Calculated properties

At the r2SCAN meta-GGA level, Cs2WO2F4 (C2/c) shows a shear modulus μ of 12 GPa and a Young's modulus of 30 GPa.

According to HSE06 hybrid DFT, rutile SnO2 (P4_2/mnm) has a calculated direct gap Eg^dir of 2.92 eV and a calculated electronic band gap Eg with SOC included of 2.92 eV. In the lab, it shows a band gap of 3.6 eV (n-type) and a band gap of 3.6 eV (bulk).

At the r2SCAN meta-GGA level, Dy3NiAl3Ge2 (P-62m) shows a bulk resistivity at room temperature of 44.0 μΩ cm.

According to r2SCAN meta-GGA, Mn2Fe3Ni3 (P-4m2) has a shear modulus μ of 71 GPa and a Young's modulus of 185 GPa.

At the r2SCAN+rVV10 level, NF3 (F23) shows a formation enthalpy of -0.54 eV atom⁻¹.

At the HSE06 hybrid DFT level, LiPtAsO5 (P-1) shows a calculated electronic band gap of 4.02 eV.

According to r2SCAN meta-GGA, SbBO4 (I4_1/amd) has a shear modulus μ of 139 GPa and a Young's modulus of 350 GPa.

At the r2SCAN meta-GGA level, YTiTaO6 (11-22) (P3) shows a γ_surf of 1.15 J m⁻².

At the r2SCAN+rVV10 level, MgCdZnAsP (P3m1) shows a shear modulus μ of 23 GPa and a Young's modulus of 63 GPa.

At the r2SCAN's bands fitted to HSE06's (with spin-orbit coupling) level, CuAuInAlTe4 (I-4) (temperature: 600, bands: hse06, carriers: electrons, doping: 19) shows a HSE06+SOC band gap of the bands used of 0.59 eV.

At the r2SCAN meta-GGA level, WRuSi (Pnma) shows a shear modulus μ of 106 GPa and a Young's modulus of 284 GPa.

According to HSE06 hybrid DFT, GeN2S2O8F6 (P2_1/c) has a calculated electronic band gap of 3.80 eV.